| Formula | Symmetry | Method | Result |
|---|---|---|---|
| LaMgAgGe2 | I-4m2 | r2SCAN | average Bader volume per La atom 23.7 Å³; average Bader volume per Mg atom 6.5 Å³; average Bader volume per Ag atom 23.5 Å³; average Bader volume per Ge atom 26.9 Å³ |
| Mg2RhIn3 | P63/mmc | r2SCAN | average Bader volume per Mg atom 8.3 Å³; average Bader volume per Rh atom 27.3 Å³; average Bader volume per In atom 27.4 Å³ |